DFT results

compound; symmetry; system; theory; remark; result
the aqueous oxidation of the Ge-Si bond of Ge(OH)2F-SiH3 (a cluster model of SiGe) by HO2⁻; -; 3 further explicit waters, etchant at 1 mol/L, multistep oxidation; ωB97M-V/C-PCM//B3LYP-D4; this method missed its lab check; "Gibbs energy of the second transition state relative to the separated reactants (Si-O forms and Ge-O breaks, 25 °C) -3.1 kJ/mol; Gibbs energy of the second intermediate relative to the separated reactants, with the bond intact, 25 °C -22.2 kJ/mol; Gibbs energy of the third transition state relative to the separated reactants (Ge-O forms, Ge-Si breaks, O-O breaks and H transfer, 25 °C) -12.7 kJ/mol"
initially bare Si(111), with adatoms and rest atoms (2×2), after adsorbing 7.8 HF per nm²; -; removal of one surface atom as SiF3(g), 1.53 nm² cell; RPBE//r2SCAN+rVV10; "not checked against measurements; a rebuilt layer, which a real surface needn't reach; an upper bound"; lowest-energy removal cost among the sites examined, any ligands taken off the surface 2.37 eV
Ni at the (11-23)[1-100] symmetric tilt grain boundary in hcp Ru; -; substituting for Ru, 1.21 solute atoms per nm²; PBEsol + Landauer transport; "the same calculation in r2SCAN missed its lab check on pure metals' clean boundaries; may not be converged"; "solute-induced increase in specific grain boundary resistance -0.008 fΩ m²; specific resistance 0.639 fΩ m²; mean probability of electron backscattering at the interface 52.5 %; Landauer conductance per unit cross-sectional area 0.8212 ×10¹⁵ S/m²"
bare amorphous Al2O3; -; "etch step *AlF2 + HF(g) → *AlF2-F + H (on 1 O), where F is shared with Al (HF splitting its H-F bond; once the site has reacted with 2 HF), at a site with one Al that starts bonded to F at 1.67, F at 1.75, O at 1.87, O at 1.89 and O at 1.94 Å, 1.11 nm² cell"; rev-vdW-DF2//r2SCAN+rVV10; "not checked against measurements; one patch of a glass that a learned potential made; other bonds change too; the product isn't quite the equation's"; E_rxn (product minus isolated reactants) -0.79 eV
B-niobium(V) oxide; C2/c; N interstitial (N_i); r2SCAN with HSE06 band edges; "a lower state may be missing; the guest may have taken a host atom's site; an unsure finite-size correction; the host's gap is unsure"; "E(+5/+3) - E_VBM 1.96 eV; E_CBM - E(+5/+3) 2.10 eV"
cleavage of the In–O bond by HCl in water for the In(OH)F(H2O)-OIn(OH)2(H2O) cluster model of In2O3; -; pathway with the new ligand coordinating to the metal first, 3 additional explicit waters, preformed etchant complex at 1 mol/L; ωB97M-V/SMD//B3LYP-D4; "this method missed its lab check; the metal has fewer neighbors than in many solids, so may react far more easily than its film; the metal may hold too few waters; ωB97M-V's barriers on metals are below measured ones; forms with a further bridge, which can be much lower, were left out"; "maximum Gibbs energy rise from the reactants or any minimum to a later transition state at 25 °C 39.8 kJ/mol; log10 k (Eyring, per bond, k in s⁻¹, 25 °C, 1 M preassociated etchant) 5.8"
ordered Sc0.125Al0.875N; Cm; Li atom occupying an Al lattice site (LiAl), ordered compound, not a random alloy, Wyckoff site 2a, 4 × N at d_avg = 1.91 Å; r²SCAN; this charge state isn't settled; "dNN(Li–N) at q = +3 1.88 Å; distance of the Li atom from the lattice site, charge +3 0.79 Å; dNN(Li–N) at q = +2 1.92 Å; distance of the Li atom from the lattice site, charge +2 0.67 Å; dNN(Li–N) at q = -1 2.01 Å; distance of the Li atom from the lattice site, charge -1 0.14 Å"
heavily I-doped In2O3 (Ia-3) with 2.08% substitution on the O sublattice (9.5×10²⁰ cm⁻³); -; periodic neutral impurities, r2SCAN lattice of the undoped host, spin-orbit coupling neglected; TASK on r2SCAN geometries; the same calculation in HSE06 missed its lab check; calculated shift in bandgap energy from the undoped to the doped crystal (host-like band edges) 0.001 eV
(001) surface of monoclinic HfO2, hydroxylated with 7.6 bridging OH per nm²; -; "reaction O-H* + (O)2Zr(C5H5)(NMe2)* → (O)3Zr(C5H5)* + HNMe2 (later ligand exchange; following O-H* + ZrCp(NMe2)3 → O-Zr(C5H5)(NMe2)2* + HNMe2 and then O-H* + O-Zr(C5H5)(NMe2)2* → (O)2Zr(C5H5)(NMe2)* + HNMe2; the grafted Zr is bonded to three O of the surface), simulation cell of area 1.06 nm²"; r2SCAN+rVV10; not checked against measurements; "ΔE_rxn (to separated products) 1.90 eV; ΔE_rxn,sep at the best site found 0.71 eV; energy of reaction to the adsorbed products, without desorption 0.60 eV; desorption energy of the gas-phase product 1.30 eV"
tungsten disilicide; I4/mmm; W-rich by 0.2 at.%; r2SCAN + dilute-defect thermodynamics; "this method missed its lab check on diffusion in compounds; a lower path may exist; uses lower magnetic states in which it wasn't relaxed; may not be converged with the cell's size"; effective Ea of diffusion by the divacancy mechanism at 300 °C, basal plane, sum of formation and migration energies 9.24 eV
a Si dangling bond (backed by three Si) near the interface of HfO2 on Si(001); -; 0.6 Å into the Si from interface 1, the upper (001) face of Si against HfO2, total charge 0, reaction: Si-H + HF → Si-F + H2; HSE; "one path at one site in one model; an end point may not be fully relaxed; not checked against measurements"; "initial-state energy relative to the isolated neutral passivated site and gas-phase HF 0.26 eV; reaction energy for infinitely separated reactants and products -0.62 eV"
adsorbed NH2NH on Rh(111) (cyclopentadienyl precoverage 1.9 nm⁻²); -; A = 1.57 nm²; RPBE//rev-vdW-DF2; "the same calculation in rev-vdW-DF2 missed its lab check on clean surfaces; the clean surface's cell may differ in width"; adsorption energy difference from the bare surface (positive if weaker) 0.41 eV